DFT (PBEsol) run on Mg2NiCu3 in R-3m, neutral Mg vacancy, 24-atom cell finished: near-Fermi-level density of states (DOS, window half-width ≈ 0.4 eV) = 0.429 states/eV per atom
HSE12s run on monoclinic Ba2Pd6BSb in C2/m, no. 12, neutral palladium vacancy (V_{Pd}), 30 atoms/cell (remark: doubtful: the average over energy may be far from the value at the Fermi level itself, and can even change the other way) finished: near-Fermi-level density of states (DOS, window half-width ≈ 0.4 eV) = 0.381 states/eV per atom
hybrid DFT (HSE06) run on monoclinic CaGdLi2Pb2 intermetallic in C2/m, no. 12 finished: near-Fermi-level density of states (DOS, window half-width ≈ 0.4 eV) = 0.343 states/eV per atom, spin polarisation of the electronic states near the Fermi level = -6.89 %, max. atomic spin moment m_s = 7.163 Bohr magnetons
DFT (r2SCAN) run on orthorhombic Hf3Co intermetallic in Cmcm, no. 63 finished: near-Fermi-level density of states (DOS, window half-width ≈ 0.4 eV) = 1.113 states/eV per atom
DFT (r2SCAN) run on La8Ge5Te in I-4, neutral La vacancy (9-fold site), 28-atom cell finished: near-Fermi-level density of states (DOS, window half-width ≈ 0.4 eV) = 0.498 states/eV per atom
DFT-LDA run on Mg3RhZn8 in Cm finished: near-Fermi-level density of states (DOS, window half-width ≈ 0.4 eV) = 0.230 states/eV per atom
OFR2 run on Sr2MgPd4Sb3 in P-4m2, neutral Sb vacancy (4-fold site), 30-atom cell (remark: doubtful: the cell's symmetry or starting geometry may have kept it from a lower structure) finished: near-Fermi-level density of states (DOS, window half-width ≈ 0.4 eV) = 0.517 states/eV per atom
DFT-LDA run on C40 tantalum disilicide in P6_422, no. 181, rhenium atom occupying a tantalum lattice site (Re_{Ta}), 1/18 substitution finished: near-Fermi-level density of states (DOS, window half-width ≈ 0.4 eV) = 0.293 states/eV per atom